Simulation summary

formula  symmetry  theory  remark  energy relative to the I-4 order [meV/atom]
CdZnSiTe4  Aem2  LDA  doubtful: it includes the strain energy of another functional's geometry  1.433